Relaxed structures from a DFT study of one impact of a neutral 25 eV Ar atom on a rearranged form of amorphous Al2O3 with F; incident along the normal, aimed at a point 0.1 Å from the highest atom, on a line that passes 0.07 Å from F 1.3 Å above the top and 0.98 Å from Al at the top

They can include metastable forms, forms that only their symmetry keeps from distorting, and reference structures, such as a clean host or a free molecule. Many lattices were held, and may come from another functional. Learned potentials proposed many of the starting structures, and made any amorphous part.

A slab after an impact (72 Al, 16 F, 12 H and 106 O atoms), relaxed in r2SCAN with the first 60 atoms held:
206
Lattice="10.2898 10.699 0 -10.437 10.699 0 0 0 25.4" pbc="T T F"
H 0.559 4.656 2
H 0.485 15.355 2
H -0.83 11.412 2.198
H 9.533 11.412 2.198
H -4.731 10.403 2.731
H 5.632 10.403 2.731
O 0.467 5.129 2.829
O -0.616 10.666 2.761
O 9.748 10.666 2.761
O 0.393 15.828 2.829
H -1.147 6.821 3.071
H -1.221 17.52 3.071
O -5.282 10.394 3.52
O 5.081 10.394 3.52
H -4.587 14.024 3.611
H 5.776 14.024 3.611
O -1.696 6.339 3.703
H -9.363 10.731 3.696
H 1 10.731 3.696
O -1.77 17.038 3.703
O -0.469 2.857 3.856
O -3.055 9.059 3.923
O 7.309 9.059 3.923
O -0.542 13.556 3.856
O -3.043 11.811 4.008
O 7.321 11.811 4.008
O -5.227 13.43 4.013
O 5.137 13.43 4.013
O 2.407 3.369 4.13
Al -0.915 4.684 4.081
Al 1.776 5.05 4.104
O 2.843 6.349 4.106
Al -1.723 10.293 4.097
Al 8.641 10.293 4.097
O 2.334 14.068 4.13
Al -0.988 15.383 4.081
Al 1.702 15.749 4.104
O 2.77 17.048 4.106
O -8.729 11.228 4.281
O 1.634 11.228 4.281
Al 1.059 2.227 4.485
Al 0.985 12.926 4.485
O -2.481 4.029 4.639
Al -4.743 11.76 4.626
Al 5.621 11.76 4.626
O -2.555 14.728 4.639
O -0.754 8.793 4.656
O -0.828 19.492 4.656
Al -1.891 2.212 4.85
Al -4.665 9.097 4.78
Al 5.698 9.097 4.78
Al -1.964 12.911 4.85
Al -2.292 7.673 4.858
Al -2.366 18.371 4.858
O -6.587 9.044 5.201
O 3.776 9.044 5.201
O 0.419 4.942 5.326
Al -6.573 13.875 5.336
Al 3.79 13.875 5.336
O 0.345 15.641 5.326
Al 3.15 7.395 5.421
O -1.026 11.423 5.439
O 9.358 11.423 5.42
Al 3.08 18.082 5.442
Al -7.42 10.637 5.483
Al 2.949 10.632 5.457
O -6.411 12.068 5.482
O 3.95 12.064 5.476
O -4.012 7.589 5.639
O 6.387 7.596 5.633
O -4.441 10.425 5.99
O 5.939 10.43 5.984
Al -0.043 8.289 6.144
Al -3.546 14.803 6.148
Al -0.097 19.001 6.136
O 0.88 2.327 6.235
Al -3.482 4.097 6.15
O 0.798 13.021 6.232
O -5.286 14.83 6.219
O 1.606 7.644 6.328
O 5.061 14.79 6.266
O -1.306 7.103 6.413
O -1.362 17.821 6.425
O 1.542 18.367 6.368
O 2.74 4.155 6.497
O 7.642 13.253 6.545
O 2.653 14.873 6.501
O -2.72 13.255 6.572
Al 0.991 4.022 6.737
O 4.148 6.684 6.681
Al 0.918 14.711 6.738
Al 0.281 0.647 6.765
O -6.298 6.695 6.788
Al 0.23 11.321 6.761
O 1.982 10.628 6.927
O -8.363 10.693 6.987
O -3.116 5.512 7.115
O -3.177 16.209 7.134
O -0.386 9.625 7.217
O -0.445 20.335 7.211
Al -4.52 6.841 7.325
Al 5.883 6.903 7.296
Al 3.979 4.997 7.519
Al 3.874 15.594 7.645
Al -1.484 5.9 7.678
Al -4.42 10.12 7.733
Al 5.987 10.216 7.737
Al -1.558 16.626 7.669
O -0.213 4.609 7.911
O -0.303 15.331 7.922
Al 1.955 7.286 8.04
Al -2.201 12.299 7.951
Al 8.171 12.504 8.051
Al 1.989 18.002 8.067
O -0.49 12.035 8.245
O -0.415 1.364 8.256
O -4.083 8.387 8.314
O 6.359 8.449 8.28
O -3.1 10.962 8.425
F -6.229 13.967 8.414
O 2.486 5.68 8.526
O 7.231 11.161 8.461
Al 2.63 10.45 8.645
F 3.908 14.008 8.607
O 2.378 16.371 8.624
O -5.166 5.717 8.703
O 5.2 5.763 8.672
O 0.295 7.509 8.703
Al -7.751 10.478 8.709
O 4.507 10.613 8.674
O -5.856 10.667 8.699
O 0.327 18.261 8.806
O -7.539 8.633 8.924
O 2.791 8.573 8.871
Al -0.332 9.203 8.892
Al -0.363 19.918 8.877
F -2.068 3.207 9.088
O 2.299 12.134 9.267
F -2.511 13.474 9.279
O -1.674 5.908 9.492
O -8.071 12.168 9.478
O -1.677 16.717 9.479
O -9.455 10.245 9.578
O 0.914 10.19 9.576
Al 0.512 1.247 9.81
Al -0.565 4.385 9.754
Al 0.559 11.918 9.797
Al -0.414 15.351 9.765
Al -6.84 13.325 9.892
F 0.316 13.768 9.889
Al -3.346 8.421 9.992
Al 7.052 8.513 9.964
O -1.545 8.598 10.044
O -1.582 19.368 10.046
F 0.566 3.048 10.071
Al 2.378 5.441 10.298
Al 3.277 13.318 10.251
Al 5.095 5.832 10.427
Al -0.355 7.057 10.407
Al 4.902 10.773 10.449
Al 2.389 16.248 10.407
O 0.66 5.551 10.511
Al -5.29 5.699 10.481
Al -5.426 10.755 10.472
Al -0.364 17.921 10.512
Al 2.887 8.368 10.647
O 3.457 4.158 10.696
O 6.523 6.983 10.708
Al -7.468 8.444 10.714
O 0.669 16.387 10.69
O -3.857 6.915 10.769
O -3.823 9.988 10.828
O 6.535 10.044 10.77
O -5.557 12.522 10.815
O 3.571 15.051 10.766
O 3.545 6.719 10.877
O -0.997 11.761 10.878
O 4.788 12.509 10.862
Al -1.878 13.269 10.95
O 3.507 17.539 10.914
O -0.864 1.173 11.015
Al -2.721 16.336 11.014
Al -2.656 5.547 11.082
F 1.182 7.993 11.133
O 3.682 9.774 11.131
O -1.558 14.928 11.134
O -6.704 9.872 11.194
O -1.495 4.156 11.302
O -4.127 4.513 11.285
O -4.236 15.274 11.253
F 1.102 18.845 11.289
Al 7.911 10.948 11.542
F 2.051 13.046 11.488
Al -2.454 10.873 11.619
F -1.4 6.688 11.852
O -3.162 12.572 11.886
Al -4.64 13.613 11.914
Al 5.794 13.558 11.933
F -1.502 17.429 11.865
Al -1.379 2.594 12.059
O 7.274 12.555 12.076
F 8.431 9.91 12.721
F -1.978 10.001 12.923
F -0.532 2.651 13.472
F -5.222 13.735 13.452
F 5.15 13.737 13.451
